crystal & space group & case & functional & result & measured \\
\hline
In$_{3}$GaAs$_{3}$P & #8 & - & r2SCAN & median of the energy distribution of optical transitions 3.836 eV & - \\
InN & P42/mnm & -0.5% biaxial strain in the (001) plane & PBEsol & calculated E$_{gap}$ 0.0 eV & InN (phase not stated): band gap 0.7 eV (298 K, low doping, approximate) \\